Calculated properties

[r²SCAN ΔSCF on r²SCAN+rVV10 geometries] Ir(111)-(2×2) with 0.25 ML of O in fcc sites, surface Ir atom (bonded to O and 9 Ir, and to Cl of the adsorbate; 1.2 Å below the adsorbate-free surface's top heavy atom; one of 3 alike) beside reacted ClF3 (split into Cl (on Ir) and 3 × F (on Ir)), coverage 0.98 per nm² (remark: its lab check passed, but had no case like this; other products may be lower): core-level Ir 4f7/2 binding energy (from the Fermi level, calibrated to one measured line) = 60.81 eV, core-level Ir 4f7/2 binding-energy shift (relative to the substrate's own line) = 0.00 eV, initial-state part of the Ir 4f7/2 shift (relative to the substrate's own line) = -0.03 eV, final-state (screening) part of the Ir 4f7/2 shift (relative to the substrate's own line) = 0.03 eV